When a polar Pca2_1 Hf0.5Zr0.5O2(001) slab between the (110) faces of two tungsten electrodes shorted together (8 cation planes thick, ordered alloy, bcc W strained to fit the film, abrupt single-domain model, polarization counted from cubic fluorite, with Ta in place of all the outermost cations and 1/2 O added for each outermost cation at its top interface, polarized toward the top interface) is calculated with TASK on r2SCAN+rVV10 geometries (remark: not checked against measurements), the n-type Schottky barrier shift at the top interface with respect to the stoichiometric case is -0.75 eV.